{"formula": "BaCl6Mg2", "sg": "P-31m", "xc": "r2SCAN+rVV10", "crystallographic density Dx [g cm⁻³]": 2.74, "energy relative to the most stable decomposition products [meV per atom]": 35, "atomisation energy per atom [eV/atom]": 3.99}
{"formula": "RhSn2", "sg": "I4/mcm", "case": "no spin", "xc": "r2SCAN", "crystallographic density Dx [g cm⁻³]": 9.56, "atomisation energy per atom [eV/atom]": 4.34, "DOS at EF [per eV per atom]": 0.39, "experiment": "RhSn2 (CoGe2 type): density 9.39 g/cm³ (low-temperature form)"}
{"formula": "ScZrAu4", "sg": "P4/mmm", "xc": "r2SCAN", "crystallographic density Dx [g cm⁻³]": 13.82, "energy relative to the most stable decomposition products [meV per atom]": -11, "atomisation energy per atom [eV/atom]": 4.64, "DOS at EF [per eV per atom]": 0.32}
{"formula": "ErInNi", "sg": "P-62m", "xc": "r2SCAN+rVV10", "crystallographic density Dx [g cm⁻³]": 9.86, "energy relative to the most stable decomposition products [meV per atom]": 3, "DOS at EF [per eV per atom]": 0.83}
{"formula": "CdCu2GeSSe3", "sg": "Cm", "xc": "r2SCAN", "crystallographic density Dx [g cm⁻³]": 5.43, "energy relative to the most stable decomposition products [meV per atom]": 9, "atomisation energy per atom [eV/atom]": 3.35}
{"formula": "Be2GeP4Pb", "sg": "I-4", "xc": "r2SCAN", "crystallographic density Dx [g cm⁻³]": 4.57, "energy relative to the most stable decomposition products [meV per atom]": 121, "atomisation energy per atom [eV/atom]": 3.68}
{"formula": "K4S4Zr", "sg": "P4_2/nmc", "xc": "r2SCAN+rVV10", "crystallographic density Dx [g cm⁻³]": 2.26, "energy relative to the most stable decomposition products [meV per atom]": 8, "atomisation energy per atom [eV/atom]": 4.04}
{"formula": "Ag4Ca3Mg7", "sg": "C2/m", "xc": "r2SCAN", "crystallographic density Dx [g cm⁻³]": 3.61, "energy relative to the most stable decomposition products [meV per atom]": 18, "atomisation energy per atom [eV/atom]": 2.32, "DOS at EF [per eV per atom]": 0.47}
{"formula": "O48RuW7Y16", "sg": "P1", "xc": "r2SCAN", "crystallographic density Dx [g cm⁻³]": 6.36, "energy relative to the most stable decomposition products [meV per atom]": 20, "atomisation energy per atom [eV/atom]": 6.89}
{"formula": "BiInTeO6", "sg": "P-31c", "xc": "r2SCAN", "crystallographic density Dx [g cm⁻³]": 7.32, "energy relative to the most stable decomposition products [meV per atom]": 22, "atomisation energy per atom [eV/atom]": 4.07}
{"formula": "LaPdCu", "sg": "P-6m2", "xc": "r2SCAN", "crystallographic density Dx [g cm⁻³]": 7.91, "energy relative to the most stable decomposition products [meV per atom]": 23, "atomisation energy per atom [eV/atom]": 4.53, "DOS at EF [per eV per atom]": 0.60}
{"formula": "Ca3Cd4Sn4", "sg": "Immm", "xc": "r2SCAN+rVV10", "crystallographic density Dx [g cm⁻³]": 6.03, "energy relative to the most stable decomposition products [meV per atom]": 42, "atomisation energy per atom [eV/atom]": 2.81, "DOS at EF [per eV per atom]": 0.25}
{"formula": "Ni3ScSi2", "sg": "Pmmn", "xc": "r2SCAN", "crystallographic density Dx [g cm⁻³]": 5.90, "energy relative to the most stable decomposition products [meV per atom]": 19, "atomisation energy per atom [eV/atom]": 5.29, "DOS at EF [per eV per atom]": 0.59}
{"formula": "CdO4Sb2", "sg": "P4_2/mbc", "xc": "r2SCAN", "crystallographic density Dx [g cm⁻³]": 5.58, "energy relative to the most stable decomposition products [meV per atom]": 9, "atomisation energy per atom [eV/atom]": 3.88}
{"formula": "Cs8F48H8Hg7Tc", "sg": "Cm", "xc": "r2SCAN", "crystallographic density Dx [g cm⁻³]": 4.88, "energy relative to the most stable decomposition products [meV per atom]": 19, "atomisation energy per atom [eV/atom]": 2.87, "DOS at EF [per eV per atom]": 0.24}
{"formula": "MnTh4O4Se5", "sg": "I4/mmm", "xc": "r2SCAN", "crystallographic density Dx [g cm⁻³]": 8.62, "energy relative to the most stable decomposition products [meV per atom]": 46, "atomisation energy per atom [eV/atom]": 6.49}
{"formula": "Co4FeMn3", "sg": "P4/mmm", "xc": "r2SCAN", "crystallographic density Dx [g cm⁻³]": 8.25, "energy relative to the most stable decomposition products [meV per atom]": 48, "atomisation energy per atom [eV/atom]": 4.31, "DOS at EF [per eV per atom]": 0.64}
{"formula": "ordered CuTe0.75Se0.25", "sg": "Pmm2", "xc": "r2SCAN", "crystallographic density Dx [g cm⁻³]": 6.58, "energy relative to the most stable decomposition products [meV per atom]": 21, "atomisation energy per atom [eV/atom]": 3.21, "DOS at EF [per eV per atom]": 0.58}
{"formula": "GeTe4Ti", "sg": "Cmc2_1", "xc": "r2SCAN+D4", "crystallographic density Dx [g cm⁻³]": 6.10, "energy relative to the most stable decomposition products [meV per atom]": 8}
{"formula": "Sr4Zr4O11", "sg": "Pm", "xc": "r2SCAN+rVV10", "crystallographic density Dx [g cm⁻³]": 5.36, "energy relative to the most stable decomposition products [meV per atom]": 58, "atomisation energy per atom [eV/atom]": 6.79}
{"formula": "B2Ga2O7Sr", "sg": "Cm", "xc": "r2SCAN", "crystallographic density Dx [g cm⁻³]": 3.28, "energy relative to the most stable decomposition products [meV per atom]": 52, "atomisation energy per atom [eV/atom]": 5.80}
{"formula": "calcium tellurite (CaTeO3)", "sg": "P2_1", "xc": "r2SCAN+rVV10", "crystallographic density Dx [g cm⁻³]": 4.33, "energy relative to the most stable decomposition products [meV per atom]": 20, "atomisation energy per atom [eV/atom]": 4.81}
{"formula": "Ag2Se4SiZn", "sg": "Pc", "xc": "r2SCAN+rVV10", "crystallographic density Dx [g cm⁻³]": 5.45, "energy relative to the most stable decomposition products [meV per atom]": 12, "atomisation energy per atom [eV/atom]": 3.40}
{"formula": "Ba4Cr2WMoO12", "sg": "R-3m", "xc": "r2SCAN", "crystallographic density Dx [g cm⁻³]": 7.26, "energy relative to the most stable decomposition products [meV per atom]": 24, "atomisation energy per atom [eV/atom]": 5.92, "DOS at EF [per eV per atom]": 0.15}